Relaxed structures from a DFT study of MoF6 adsorbed on Si-terminated tetragonal MoSi2(112) precovered with 4.8 I per nm²

They can include metastable forms and reference structures, such as a clean host or a free molecule. Learned potentials proposed many of the starting structures, and made any amorphous part.

A slab (F6I6Mo25Si60, net moment 1.7 μB), relaxed in rev-vdW-DF2 with the first 48 atoms held:
97
Lattice="12.8556 0 0 -3.222 9.6417 0 0 0 27.5" pbc="T T F"
Si 3.178 3.18 6
Si 9.606 3.18 6
Si -0.039 6.394 6
Si 6.389 6.394 6
Si 3.172 9.608 6
Si 9.6 9.608 6
Si 5.609 2.397 6.673
Si 12.036 2.397 6.673
Si 2.392 5.611 6.673
Si 8.82 5.611 6.673
Si -0.825 8.825 6.673
Si 5.603 8.825 6.673
Mo 1.581 1.583 7.321
Mo 8.009 1.583 7.321
Mo 4.793 4.797 7.321
Mo 11.22 4.797 7.321
Mo 1.576 8.011 7.321
Mo 8.004 8.011 7.321
Si 3.982 0.769 7.968
Si 10.41 0.769 7.968
Si 0.765 3.983 7.968
Si 7.193 3.983 7.968
Si 3.977 7.197 7.968
Si 10.404 7.197 7.968
Si 3.196 3.199 8.641
Si 9.624 3.199 8.641
Si -0.02 6.413 8.641
Si 6.407 6.413 8.641
Si 3.191 9.627 8.641
Si 9.619 9.627 8.641
Mo 5.597 2.385 9.289
Mo 12.024 2.385 9.289
Mo 2.38 5.599 9.289
Mo 8.808 5.599 9.289
Mo -0.836 8.813 9.289
Mo 5.591 8.813 9.289
Si 1.57 1.571 9.937
Si 7.997 1.571 9.937
Si 4.781 4.785 9.937
Si 11.209 4.785 9.937
Si 1.564 7.999 9.937
Si 7.992 7.999 9.937
Si 4 0.787 10.609
Si 10.428 0.787 10.609
Si 0.784 4.001 10.609
Si 7.212 4.001 10.609
Si 3.995 7.215 10.609
Si 10.423 7.215 10.609
Mo -0.012 6.408 11.243
Mo 3.208 3.201 11.251
Mo 9.624 3.179 11.256
Mo 6.391 6.417 11.251
Mo 3.193 9.602 11.267
Mo 9.601 9.622 11.267
Si 12.026 2.396 11.847
Si 2.391 5.619 11.849
Si 5.634 2.398 11.878
Si 8.789 5.613 11.897
Si -0.802 8.819 11.858
Si 5.541 8.871 11.879
Si 4.831 4.827 12.601
Si 8.149 7.958 12.605
Si 1.599 1.571 12.735
Si 11.236 4.786 12.739
Si 1.572 7.982 12.716
Si 8.022 1.578 12.802
Mo 3.998 0.789 13.102
Mo 0.801 3.996 13.097
Mo -2.376 7.213 13.13
Mo 10.488 0.84 13.247
Mo 7.221 4.014 13.174
Mo 3.997 7.143 13.276
Si 6.298 0.113 13.836
Si 3.235 3.112 13.821
Si 9.639 3.159 13.817
Si 0.003 6.352 13.838
Si -3.164 9.55 13.852
Si 6.295 8.123 14.031
Si -0.473 2.315 14.394
Si 2.498 5.378 14.405
Si 5.66 2.429 14.524
Si 9.171 5.45 14.491
Si 6.077 5.829 14.547
Si -0.65 8.764 14.471
I 3.313 8.253 15.866
I 10.008 0.118 16.039
F -0.429 2.457 16.082
F 2.3 5.213 16.086
F 2.256 2.539 16.463
I 5.756 2.053 17.003
F -0.152 5.015 17.046
I 9.43 5.297 16.962
I 5.629 5.785 17.027
I -0.748 8.74 16.966
Mo 1.112 3.701 17.378
F 0.315 2.599 18.645
F 2.236 4.474 18.642

A slab (F6I6Mo25Si60, net moment 1 μB), relaxed in rev-vdW-DF2 with the first 48 atoms held:
97
Lattice="12.8556 0 0 -3.222 9.6417 0 0 0 27.5" pbc="T T F"
Si 3.178 3.18 6
Si 9.606 3.18 6
Si -0.039 6.394 6
Si 6.389 6.394 6
Si 3.172 9.608 6
Si 9.6 9.608 6
Si 5.609 2.397 6.673
Si 12.036 2.397 6.673
Si 2.392 5.611 6.673
Si 8.82 5.611 6.673
Si -0.825 8.825 6.673
Si 5.603 8.825 6.673
Mo 1.581 1.583 7.321
Mo 8.009 1.583 7.321
Mo 4.793 4.797 7.321
Mo 11.22 4.797 7.321
Mo 1.576 8.011 7.321
Mo 8.004 8.011 7.321
Si 3.982 0.769 7.968
Si 10.41 0.769 7.968
Si 0.765 3.983 7.968
Si 7.193 3.983 7.968
Si 3.977 7.197 7.968
Si 10.404 7.197 7.968
Si 3.196 3.199 8.641
Si 9.624 3.199 8.641
Si -0.02 6.413 8.641
Si 6.407 6.413 8.641
Si 3.191 9.627 8.641
Si 9.619 9.627 8.641
Mo 5.597 2.385 9.289
Mo 12.024 2.385 9.289
Mo 2.38 5.599 9.289
Mo 8.808 5.599 9.289
Mo -0.836 8.813 9.289
Mo 5.591 8.813 9.289
Si 1.57 1.571 9.937
Si 7.997 1.571 9.937
Si 4.781 4.785 9.937
Si 11.209 4.785 9.937
Si 1.564 7.999 9.937
Si 7.992 7.999 9.937
Si 4 0.787 10.609
Si 10.428 0.787 10.609
Si 0.784 4.001 10.609
Si 7.212 4.001 10.609
Si 3.995 7.215 10.609
Si 10.423 7.215 10.609
Mo 3.182 9.618 11.228
Mo 9.619 9.63 11.238
Mo 3.196 3.195 11.256
Mo 9.606 3.198 11.259
Mo -0.013 6.411 11.258
Mo 6.409 6.39 11.259
Si -0.799 2.4 11.855
Si 5.552 2.445 11.861
Si 2.414 5.609 11.862
Si 8.816 5.611 11.868
Si -0.817 8.825 11.866
Si 5.568 8.836 11.89
Si 8.114 1.533 12.631
Si 1.603 8.038 12.638
Si 8.015 8.002 12.738
Si 1.582 1.577 12.754
Si 4.782 4.77 12.805
Si 11.244 4.796 12.773
Mo 10.472 0.795 13.126
Mo 0.796 4.004 13.122
Mo -2.416 7.23 13.109
Mo 3.991 0.776 13.152
Mo 7.266 4.033 13.248
Mo 4.011 7.214 13.167
Si 9.669 3.14 13.84
Si -0.024 6.422 13.846
Si 6.423 6.356 13.822
Si 9.593 9.593 13.83
Si 3.167 3.113 13.907
Si 6.186 1.718 14.046
Si 2.421 5.592 14.424
Si -0.724 2.434 14.464
Si 9.125 5.564 14.458
Si 5.936 8.662 14.467
Si -0.896 8.945 14.485
Si 2.877 9.062 14.493
I 6.759 3.203 16.011
F 2.261 5.568 16.136
I -0.786 2.598 16.936
F 3.449 3.2 16.859
F 4.711 5.551 16.861
I 9.239 5.712 16.942
I 6.338 8.787 16.914
I 2.443 8.943 16.935
I -1.348 9.132 16.935
Mo 3.387 4.793 17.909
F 1.663 4.427 18.408
F 3.315 6.375 18.937
F 4.428 4.002 19.209

A slab (F6I6Mo25Si60, net moment 1.6 μB), relaxed in rev-vdW-DF2 with the first 48 atoms held:
97
Lattice="12.8556 0 0 -3.222 9.6417 0 0 0 27.5" pbc="T T F"
Si 3.178 3.18 6
Si 9.606 3.18 6
Si -0.039 6.394 6
Si 6.389 6.394 6
Si 3.172 9.608 6
Si 9.6 9.608 6
Si 5.609 2.397 6.673
Si 12.036 2.397 6.673
Si 2.392 5.611 6.673
Si 8.82 5.611 6.673
Si -0.825 8.825 6.673
Si 5.603 8.825 6.673
Mo 1.581 1.583 7.321
Mo 8.009 1.583 7.321
Mo 4.793 4.797 7.321
Mo 11.22 4.797 7.321
Mo 1.576 8.011 7.321
Mo 8.004 8.011 7.321
Si 3.982 0.769 7.968
Si 10.41 0.769 7.968
Si 0.765 3.983 7.968
Si 7.193 3.983 7.968
Si 3.977 7.197 7.968
Si 10.404 7.197 7.968
Si 3.196 3.199 8.641
Si 9.624 3.199 8.641
Si -0.02 6.413 8.641
Si 6.407 6.413 8.641
Si 3.191 9.627 8.641
Si 9.619 9.627 8.641
Mo 5.597 2.385 9.289
Mo 12.024 2.385 9.289
Mo 2.38 5.599 9.289
Mo 8.808 5.599 9.289
Mo -0.836 8.813 9.289
Mo 5.591 8.813 9.289
Si 1.57 1.571 9.937
Si 7.997 1.571 9.937
Si 4.781 4.785 9.937
Si 11.209 4.785 9.937
Si 1.564 7.999 9.937
Si 7.992 7.999 9.937
Si 4 0.787 10.609
Si 10.428 0.787 10.609
Si 0.784 4.001 10.609
Si 7.212 4.001 10.609
Si 3.995 7.215 10.609
Si 10.423 7.215 10.609
Mo 3.188 9.63 11.248
Mo 9.608 9.624 11.235
Mo 3.182 3.204 11.273
Mo 9.627 3.197 11.269
Mo -0.021 6.383 11.282
Mo 6.423 6.403 11.295
Si 11.994 2.422 11.849
Si 5.61 8.838 11.842
Si 5.622 2.407 11.865
Si 2.387 5.606 11.867
Si -0.863 8.844 11.895
Si 8.827 5.587 11.987
Si 1.677 1.539 12.632
Si -1.558 4.76 12.635
Si 8.061 8.046 12.617
Si 7.994 1.583 12.684
Si 4.8 4.796 12.735
Si 1.563 8.004 12.709
Mo 4.032 0.789 13.128
Mo 10.411 0.798 13.137
Mo 3.975 7.245 13.095
Mo 7.206 3.935 13.171
Mo -2.384 7.22 13.159
Mo 0.848 4.024 13.265
Si 6.255 6.683 13.793
Si 3.143 9.554 13.829
Si 3.273 3.137 13.861
Si 9.594 3.101 13.888
Si 0.01 6.372 13.866
Si -0.256 1.728 14.064
Si 5.48 9.07 14.425
Si 9.306 9.056 14.419
Si 5.77 2.25 14.474
Si 2.723 5.549 14.452
Si -0.493 8.687 14.483
Si 9.963 5.357 14.707
I 7.015 5.268 15.723
I 0.531 3.104 16.059
F 8.789 8.874 16.055
F 5.553 8.963 16.141
F 10.43 1.365 16.583
I 2.883 5.823 16.941
I 5.907 1.969 16.977
I -0.525 8.863 16.97
I 10.453 5.22 17.165
Mo 7.221 9.446 17.607
F 7.182 7.59 17.742
F 11.837 0.222 18.766
F 9.142 0.251 18.859

A slab (F6I6Mo25Si60, net moment 0.3 μB), relaxed in rev-vdW-DF2 with the first 48 atoms held:
97
Lattice="12.8556 0 0 -3.222 9.6417 0 0 0 27.5" pbc="T T F"
Si 3.178 3.18 6
Si 9.606 3.18 6
Si -0.039 6.394 6
Si 6.389 6.394 6
Si 3.172 9.608 6
Si 9.6 9.608 6
Si 5.609 2.397 6.673
Si 12.036 2.397 6.673
Si 2.392 5.611 6.673
Si 8.82 5.611 6.673
Si -0.825 8.825 6.673
Si 5.603 8.825 6.673
Mo 1.581 1.583 7.321
Mo 8.009 1.583 7.321
Mo 4.793 4.797 7.321
Mo 11.22 4.797 7.321
Mo 1.576 8.011 7.321
Mo 8.004 8.011 7.321
Si 3.982 0.769 7.968
Si 10.41 0.769 7.968
Si 0.765 3.983 7.968
Si 7.193 3.983 7.968
Si 3.977 7.197 7.968
Si 10.404 7.197 7.968
Si 3.196 3.199 8.641
Si 9.624 3.199 8.641
Si -0.02 6.413 8.641
Si 6.407 6.413 8.641
Si 3.191 9.627 8.641
Si 9.619 9.627 8.641
Mo 5.597 2.385 9.289
Mo 12.024 2.385 9.289
Mo 2.38 5.599 9.289
Mo 8.808 5.599 9.289
Mo -0.836 8.813 9.289
Mo 5.591 8.813 9.289
Si 1.57 1.571 9.937
Si 7.997 1.571 9.937
Si 4.781 4.785 9.937
Si 11.209 4.785 9.937
Si 1.564 7.999 9.937
Si 7.992 7.999 9.937
Si 4 0.787 10.609
Si 10.428 0.787 10.609
Si 0.784 4.001 10.609
Si 7.212 4.001 10.609
Si 3.995 7.215 10.609
Si 10.423 7.215 10.609
Mo 9.627 3.193 11.248
Mo 6.408 6.414 11.245
Mo 9.621 9.623 11.248
Mo 3.204 3.175 11.254
Mo -0.018 6.418 11.263
Mo 3.17 9.633 11.266
Si -0.837 8.853 11.841
Si 5.601 2.406 11.865
Si 12.049 2.4 11.863
Si 2.399 5.623 11.867
Si 8.828 5.611 11.852
Si 5.614 8.829 11.861
Si 8.03 1.578 12.74
Si 1.595 7.994 12.744
Si 1.571 1.565 12.782
Si 4.813 4.789 12.759
Si 11.211 4.783 12.762
Si 7.997 7.999 12.761
Mo 10.44 0.793 13.127
Mo 0.806 3.997 13.131
Mo 7.242 4.016 13.112
Mo 4.018 7.226 13.13
Mo 10.416 7.213 13.122
Mo 4.022 0.813 13.276
Si 3.202 3.17 13.816
Si 6.403 6.366 13.844
Si 9.59 9.582 13.849
Si 9.623 3.164 13.851
Si 0.019 6.267 13.871
Si 3.235 9.557 13.853
Si -0.644 8.525 14.268
Si 5.987 2.294 14.452
Si -0.734 2.379 14.461
Si 2.69 5.482 14.48
Si 8.896 5.617 14.456
Si 5.766 8.786 14.474
I 3.407 0.271 16.161
I -0.609 2.481 16.94
I 6.131 2.546 16.931
I 8.966 5.706 16.927
I 2.778 5.497 16.952
I 5.799 8.834 16.956
F -0.545 6.665 17.471
F -1.553 8.612 18.873
F 1.033 8.151 18.951
Mo -0.495 7.13 19.288
F 0.571 5.644 19.621
F -2.023 6.115 19.599
F -0.44 7.633 21.067

A slab (I6Mo24Si60), relaxed in rev-vdW-DF2 with the first 48 atoms held:
90
Lattice="12.8556 0 0 -3.222 9.6417 0 0 0 27.5" pbc="T T F"
Si 3.178 3.18 6
Si 9.606 3.18 6
Si -0.039 6.394 6
Si 6.389 6.394 6
Si 3.172 9.608 6
Si 9.6 9.608 6
Si 5.609 2.397 6.673
Si 12.036 2.397 6.673
Si 2.392 5.611 6.673
Si 8.82 5.611 6.673
Si -0.825 8.825 6.673
Si 5.603 8.825 6.673
Mo 1.581 1.583 7.321
Mo 8.009 1.583 7.321
Mo 4.793 4.797 7.321
Mo 11.22 4.797 7.321
Mo 1.576 8.011 7.321
Mo 8.004 8.011 7.321
Si 3.982 0.769 7.968
Si 10.41 0.769 7.968
Si 0.765 3.983 7.968
Si 7.193 3.983 7.968
Si 3.977 7.197 7.968
Si 10.404 7.197 7.968
Si 3.196 3.199 8.641
Si 9.624 3.199 8.641
Si -0.02 6.413 8.641
Si 6.407 6.413 8.641
Si 3.191 9.627 8.641
Si 9.619 9.627 8.641
Mo 5.597 2.385 9.289
Mo 12.024 2.385 9.289
Mo 2.38 5.599 9.289
Mo 8.808 5.599 9.289
Mo -0.836 8.813 9.289
Mo 5.591 8.813 9.289
Si 1.57 1.571 9.937
Si 7.997 1.571 9.937
Si 4.781 4.785 9.937
Si 11.209 4.785 9.937
Si 1.564 7.999 9.937
Si 7.992 7.999 9.937
Si 4 0.787 10.609
Si 10.428 0.787 10.609
Si 0.784 4.001 10.609
Si 7.212 4.001 10.609
Si 3.995 7.215 10.609
Si 10.423 7.215 10.609
Mo 9.628 3.168 11.238
Mo 3.193 9.602 11.239
Mo 3.197 3.21 11.296
Mo -0.015 6.401 11.25
Mo 6.382 6.415 11.258
Mo 9.6 9.622 11.273
Si 12.017 2.397 11.85
Si 2.371 5.643 11.842
Si 5.63 2.403 11.881
Si 8.798 5.609 11.889
Si -0.807 8.82 11.862
Si 5.555 8.848 11.851
Si 8.113 7.955 12.625
Si 1.622 1.555 12.693
Si 8.028 1.563 12.72
Si 4.884 4.813 12.688
Si 11.226 4.779 12.726
Si 1.567 7.991 12.708
Mo 4.035 0.768 13.125
Mo -2.391 7.213 13.119
Mo 10.468 0.815 13.233
Mo 0.796 4.016 13.165
Mo 7.264 3.993 13.159
Mo 3.969 7.233 13.268
Si 9.642 3.131 13.787
Si 3.191 9.59 13.785
Si 3.28 3.006 13.899
Si -0.039 6.343 13.851
Si -3.169 9.497 13.87
Si 6.2 8.196 14.084
Si -0.44 2.217 14.286
Si 2.718 5.245 14.254
Si 5.977 2.202 14.513
Si 9.314 5.391 14.502
Si 6.349 5.905 14.504
Si -0.598 8.708 14.459
I 2.883 7.075 16.047
I 9.781 0.208 16.053
I 10.046 4.952 16.891
I 5.924 1.789 16.999
I 6.171 5.745 17.013
I -0.83 8.873 16.954
